First-principles data

ωB97M-V/C-PCM//B3LYP-D4 run on Si–O bond-breaking reaction of water with Si(OH)3-OSi(OH)3 (a cluster mimicking SiO2) promoted by H2PO4⁻(aq), explicit solvation by 3 further H2O, 1 mol dm⁻³ etchant, associative mechanism as an alternative to the lowest route found (remark: this method missed its lab check) finished: overall free-energy barrier ΔG‡ (25 °C, largest climb from the reactants or any earlier minimum) = 73.9 kJ/mol
r²SCAN-D4/SMD//B3LYP-D4 run on the aqueous cleavage of the In-O bond of InF2(H2O)-OIn(OH)2(H2O) (a cluster model of In2O3) by HCl, 3 further explicit waters, etchant at 1 mol/L, its parts already together, an alternative to the lowest path found, a path on which the metal first binds the new group (remark: this method missed its lab check; the metal has fewer neighbors than in many solids, so may react far more easily than its film; the metal may hold too few waters; ωB97M-V's barriers on metals are below measured ones; forms with a further bridge, which can be much lower, were left out) finished: overall free-energy barrier ΔG‡ (25 °C, largest climb from the reactants or any earlier minimum) = 52.4 kJ/mol
ωB97M-V/C-PCM//B3LYP-D4 run on breaking of the Si-O bond in a cluster model of SiO2, Si(OSiH3)(OH)2-OSiH3, by HF with H3O⁺ participation in the aqueous phase, 3 additional explicit water molecules, 1 M preassociated etchant, associative pathway (remark: this method missed its lab check) finished: overall free-energy barrier ΔG‡ (25 °C, largest climb from the reactants or any earlier minimum) = 78.0 kJ/mol, log10 of the pseudo-first-order Eyring rate constant per bond in s⁻¹ at 25 °C and 1 mol/L preassociated etchant = -0.9
PBE0-D3(BJ)/SMD//B3LYP-D4 run on aqueous Si–N cleavage of the SiF3-NHSiH3 cluster model of SiN_x with water as the reactant and HF as the promoter, 3 additional explicit water molecules, 1 M etchant, associative mechanism (remark: this method missed its lab check; another path, with a much lower barrier, may be taken instead; rough, as its top isn't a saddle; ωB97M-V's Si-N barriers are far below those from measured etch rates) finished: overall free-energy barrier ΔG‡ (25 °C, largest climb from the reactants or any earlier minimum) = 30.1 kJ/mol, log10(k_Eyring/s⁻¹) per bond at 25 °C with 1 mol/L etchant = 7.5